{"formula": "BaMg2P2O8", "sg": "P-3", "xc": "SevenNet-0 (machine-learned potential)", "lowest optical phonon at the zone centre (negative if imaginary) [cm⁻¹]": 73.27}